Simulation summary

optPBE-vdW gives S₄Se₂VZr₂ in P3m1 (4 GPa) a DOS within ~0.2 eV of E_F of 0.389 states/eV per atom, a spin polarization ratio near the Fermi energy of -26.70 % and a highest spin moment of any atom of 0.873 μB.
WC gives BiCuIn₂ in R3m (6 GPa) a DOS within ~0.2 eV of E_F of 0.406 states/eV per atom and an average v_F of 9.634 10⁵ m/s.
HSE06 predicts that ZrNbSe2Te2 in P3m1 has a DOS within ~0.2 eV of E_F of 0.463 states/eV per atom.
rVV10 gives TaPt2Se3Te3 in Cm (at 8 GPa) a DOS within ~0.2 eV of E_F of 0.503 states/eV per atom.